DFT results

formula; space group; system; theory; result
monoclinic Mn2Ti3O8; C2/m; for T = 300 K; r2SCAN+U; "100 × F_cubic/F_harmonic at classical thermal displacements 14; percent 4-phonon contribution to τ⁻¹ of heat-carrying phonons 11; percent of lattice heat conduction due to interband phonon tunneling 17"
triclinic La4As2O4S5; P1; n-type carriers; r2SCAN with spin–orbit coupling; "thermopower S with 1e+18 carriers/cm³ at 300 K -666 μV/K; thermopower S with 1e+19 carriers/cm³ at 300 K -467 μV/K; thermopower S with 1e+20 carriers/cm³ at 300 K -270 μV/K; thermopower S with 1e+21 carriers/cm³ at 300 K -85 μV/K"